DFT results

| Compound | Method | Remark | Common logarithm of an upper bound on the high-pressure-limit rate constant in s⁻¹ at 200 °C | Common logarithm of an upper bound on the high-pressure-limit rate constant in s⁻¹ at 300 °C | Common logarithm of an upper bound on the high-pressure-limit rate constant in s⁻¹ at 400 °C |
|---|---|---|---|---|---|
| gas-phase reaction [LiH]2 → 2 LiH | a collision-limit estimate on ωB97M(2)//PBE0-D3(BJ) | not checked against measurements | -5.1 | -1.3 | 1.3 |
| gas-phase reaction WOCl4(NH2Me) → WOCl4 + MeNH2 | a collision-limit estimate on ωB97M-V//PBE0-D3(BJ) | not checked against measurements | 6.4 | 8.4 | 9.8 |
| gas-phase reaction InH2(NEt2) → InH2 + NEt2 | a collision-limit estimate on ωB97M-V//PBE0-D3(BJ) | not checked against measurements | -10.4 | -5.4 | -1.9 |
| gas-phase reaction Zr(NHtBu)(NMe2)3 → Zr(NMe2)3 + NHtBu | a collision-limit estimate on CCSD(T)//PBE0-D3(BJ) | not checked against measurements | -24.5 | -16.7 | -11.2 |